DFT results

| Crystal | Symmetry | System | Method | Zero phonon line (electron capture at charge +1) [eV] | Relaxation energy (electron capture at charge +1) [eV] | Emission peak if radiative (electron capture at charge +1) [eV] | Emission width at 300 K (electron capture at charge +1) [eV] |
|---|---|---|---|---|---|---|---|
| sulvanite-type Cu3VTe4 | P-43m | V on Cu's site | r²SCAN+rVV10 with HSE06 band edges | 0.67 | 0.03 | 0.63 | 0.09 |